Simulation summary

crystal	space group	system	method	result
ScAlN2	P3m1	+1.5% biaxial strain in the (0001) plane	PET-OMAD-S (machine-learned potential)	energy relative to the unstrained cell 3.304 meV/atom; mean in-plane stress, positive in tension 2.489 GPa
monoclinic ZrO2	P21/c	+2% uniaxial strain along [010]	DFT-PBEsol	energy relative to the unstrained cell 3.514 meV/atom; uniaxial stress, positive in tension 5.108 GPa